Computed values

InSbGeTe4 (R3m), -1% biaxial strain in the (0001) plane by r2SCAN+rVV10 → out-of-plane strain ε_⊥ for the (0001) orientation 1.069 %